At the GGA-PBEsol level, MgCuO₂ in P3m1 (P3m1 configuration, 38% heteroatomic pairs) shows a volume of 10.9 Å3/atom.